Calculations on C on Si's site next to Mg on Si's site in beta-Si3N4 (space group P63/m) (charge -2, C1 symmetry, atom: the defect's C, with 3 N as neighbours) with r²SCAN (remark: further local modes may be missing) yield a single-atom (Einstein) wavenumber (stiffest axis, with all other atoms held) of 1184 cm-1, a single-atom (Einstein) wavenumber (middle axis, with all other atoms held) of 1008 cm-1 and a single-atom (Einstein) wavenumber (softest axis, with all other atoms held) of 582 cm-1.
With r²SCAN, we obtain for the complex formed by a C atom occupying an O lattice site and a H interstitial defect in m-hafnia (charge +1, at a 3-fold site of O, C1 symmetry, atom: the defect's C, with 1 H, 1 O and 3 Hf as neighbours) a single-atom (Einstein) wavenumber (stiffest axis, with all other atoms held) of 975 cm-1, a single-atom (Einstein) wavenumber (middle axis, with all other atoms held) of 765 cm-1 and a single-atom (Einstein) wavenumber (softest axis, with all other atoms held) of 499 cm-1.
Calculations on C on O's site in α-quartz SiO2 (space group P3221) (charge 0, C1 symmetry, atom: the defect's C, with 2 Si as neighbours) with RPBE at r2SCAN's lattice yield a single-atom (Einstein) wavenumber (stiffest axis, with all other atoms held) of 990 cm-1.
Calculations on the complex formed by a F interstitial defect and an O interstitial defect in c-silicon (charge +1, C1 but nearly Cs symmetry, atom: the defect's O, with 2 Si as neighbours) with r²SCAN yield a single-atom (Einstein) wavenumber (stiffest axis, with all other atoms held) of 941 cm-1, a single-atom (Einstein) wavenumber (middle axis, with all other atoms held) of 415 cm-1 and a single-atom (Einstein) wavenumber (softest axis, with all other atoms held) of 205 cm-1.
With r²SCAN, we obtain for the complex formed by a C atom occupying an O lattice site and a Si atom occupying an Al lattice site in alpha-aluminum oxide (space group R$\bar{3}$c) (charge -1, C1 symmetry, atom: the defect's C, with 1 Si and 3 Al as neighbours) a single-atom (Einstein) wavenumber (stiffest axis, with all other atoms held) of 1045 cm-1, a single-atom (Einstein) wavenumber (middle axis, with all other atoms held) of 876 cm-1 and a single-atom (Einstein) wavenumber (softest axis, with all other atoms held) of 620 cm-1.
Calculations on the complex formed by a C atom occupying an O lattice site and a C atom occupying an O lattice site in monoclinic zirconium dioxide (charge +2, at a 3-fold site of O, C1 symmetry, atom: one of the defect's two C, with 1 C and 3 Zr as neighbours) with r²SCAN (remark: the structure may be metastable in r2SCAN) yield a single-atom (Einstein) wavenumber (stiffest axis, with all other atoms held) of 1364 cm-1, a single-atom (Einstein) wavenumber (middle axis, with all other atoms held) of 473 cm-1 and a single-atom (Einstein) wavenumber (softest axis, with all other atoms held) of 344 cm-1.
With r²SCAN, we obtain for the complex formed by a Mg atom occupying a Si lattice site and a H interstitial defect in 4H-silicon carbide (4H polytype, charge 0, C1 but nearly Cs symmetry, atom: the defect's H, with 1 C and 1 Mg as neighbours) (remark: a nearby empty level may soften the modes too much) a single-atom (Einstein) wavenumber (stiffest axis, with all other atoms held) of 3102 cm-1, a single-atom (Einstein) wavenumber (middle axis, with all other atoms held) of 1090 cm-1 and a single-atom (Einstein) wavenumber (softest axis, with all other atoms held) of 654 cm-1.
Calculations on Al on Y's site next to Zr on Y's site in cubic Y2O3 (space group Ia-3) (charge -1, C1 symmetry, atom: the defect's Al, with 3 O and 2 Y as neighbours) with r²SCAN (remark: the structure may be metastable in r2SCAN) yield a single-atom (Einstein) wavenumber (stiffest axis, with all other atoms held) of 441 cm-1, a single-atom (Einstein) wavenumber (middle axis, with all other atoms held) of 436 cm-1 and a single-atom (Einstein) wavenumber (softest axis, with all other atoms held) of 345 cm-1.
With r²SCAN, we obtain for the complex formed by an O atom occupying an As lattice site and a Si atom occupying an Al lattice site in zinc-blende aluminum arsenide (space group F$\bar{4}$3m) (charge +1, C3v symmetry, atom: the defect's Si, with 3 As as neighbours) a single-atom (Einstein) wavenumber (stiffest axis, with all other atoms held) of 342 cm-1, a single-atom (Einstein) wavenumber (middle axis, with all other atoms held) of 341 cm-1 and a single-atom (Einstein) wavenumber (softest axis, with all other atoms held) of 225 cm-1.
Calculations on the complex formed by a Si atom occupying an In lattice site and a H interstitial defect in bixbyite indium(III) oxide (charge +2, C1 symmetry, atom: the defect's H, with 1 O as neighbours) with r²SCAN yield a single-atom (Einstein) wavenumber (stiffest axis, with all other atoms held) of 3289 cm-1, a single-atom (Einstein) wavenumber (middle axis, with all other atoms held) of 986 cm-1 and a single-atom (Einstein) wavenumber (softest axis, with all other atoms held) of 915 cm-1.
With r²SCAN, we obtain for an O interstitial defect in wurtzite aluminum nitride (space group P6$_{3}$mc) (charge -2, C3v symmetry, atom: the defect's O, with 3 Al as neighbours) a single-atom (Einstein) wavenumber (stiffest axis, with all other atoms held) of 683 cm-1, a single-atom (Einstein) wavenumber (middle axis, with all other atoms held) of 673 cm-1 and a single-atom (Einstein) wavenumber (softest axis, with all other atoms held) of 518 cm-1.
Calculations on the complex formed by a vacant N site and a H interstitial defect in h-boron nitride (at the measured lattice, charge 0, Cs symmetry, atom: the defect's H, with 1 B as neighbours) with r²SCAN yield a single-atom (Einstein) wavenumber (stiffest axis, with all other atoms held) of 2578 cm-1, a single-atom (Einstein) wavenumber (middle axis, with all other atoms held) of 1045 cm-1 and a single-atom (Einstein) wavenumber (softest axis, with all other atoms held) of 967 cm-1.
With r²SCAN, we obtain for the complex formed by a substitutional Mg impurity and a H interstitial defect in diamond (carbon) (charge +1, Cs but nearly C3v symmetry, atom: the defect's H, with 1 C and 1 Mg as neighbours) a single-atom (Einstein) wavenumber (stiffest axis, with all other atoms held) of 4017 cm-1, a single-atom (Einstein) wavenumber (middle axis, with all other atoms held) of 759 cm-1 and a single-atom (Einstein) wavenumber (softest axis, with all other atoms held) of 696 cm-1.